Calculations on Nb5Mo in Cmmm with r2SCAN+D3(BJ)-ATM yield a calculated bandgap of 0.00 eV.
Calculations on TiHfPtSe6 in P312 with vdW-DF2 yield a volume per atom of 26.4 Å³ per atom.
With DFT (PBEsol), we obtain for Ac4Se3STe2 in Cm a longitudinal sound speed in the polycrystalline material of 3.269 km/s, a transverse sound velocity v_t of the polycrystalline aggregate of 1.662 km/s and a Debye temperature derived from elastic moduli of 171.4 K.
Calculations on Al2PAs in Pmc21 with PET-OMAD-S (machine-learned potential) yield an average lattice thermal conductivity at 300 K of 36.33 W/(m K) and a Tr(κ_L)/3 at 300 K with zero isotopic mass variance of 36.33 W/(m K).
Calculations on Hf2AlN MAX phase with DFT (PBEsol) yield a DOS within ~0.2 eV of E_F of 0.344 states/eV per atom, a shear modulus (VRH average) of 115.0 GPa, a Hill Young's modulus E_H of 279.6 GPa, a c11 of 314.0 GPa, a c12 of 82.62 GPa and a c13 of 102.4 GPa.
With LAK, we obtain for Zr2CSb in R-3m a heat of formation of -0.74 eV atom⁻¹.
Calculations on Co2LiSn in Fm-3m (cell parameters taken from Co2FeSn) with DFT (LDA) yield a magnetic moment of 0.00 μB/atom.
With r2SCAN+SOC, we obtain for AgInTe2O8 in C2/m ((001) biaxial strain, ε = +1.5%) a volume per atom of 16.2 Å³ per atom.
With hybrid DFT (HSE06), we obtain for MgNiP in P4/nmm a heat of formation of -0.64 eV atom⁻¹.
Calculations on bcc SF6 in Im-3m (pressurized to 2 GPa) with HSE06+BSE yield an E_B of the lowest-lying direct exciton of 4.444 eV, a photon energy of the first optically allowed exciton resonance of 6.833 eV and a n at 589 nm including e–h interaction of 1.417.
With hybrid DFT (HSE06), we obtain for InGa2AlAs4 in Pmm2 ((001) biaxial strain, ε = +1.6%) a min. optical phonon freq. at Γ (imag. as negative) of 59.29 cm-1.
Calculations on Ti2Ta3 in C2/m with DFT (r2SCAN) yield a volumetric mass density of 11.98 g/cm3, a ⟨d_NN⟩ of 2.801 Å, a unit-cell edge length a of 13.44 Å, a unit cell dimension b of 4.660 Å, a c of 2.840 Å and a conventional unit cell angle β of 95.71 °.
Calculations on Cu4AgIn in Cmmm with DFT (PBEsol) yield a K_0 of 134 GPa.
Calculations on FeCoNi2 in P4/mmm (under biaxial strain of +2% in the (001) plane, other dimensions fixed) with HISS (remark: doubtful: it relaxed to a cell whose proportions differ from the given one's by over 8%) yield a magnetic moment of 1.66 μB/atom.
With PBEsol+D3(BJ), we obtain for Ca2SiGeO6 in Fm-3m (cell parameters taken from Sr2SiGeO6) a calculated bandgap of 1.13 eV.
Calculations on TiPt2S2Se4 in P3m1 (pressurized to 2 GPa) with rVV10 yield a DOS within ~0.2 eV of E_F of 0.296 states/eV per atom.